With vdW-DF2, we obtain for Ba₂ScO₄ [I4/mmm, #139] a D(E) averaged from about 0.2 eV below to about 0.2 eV above EF of 1.306 states/eV per atom.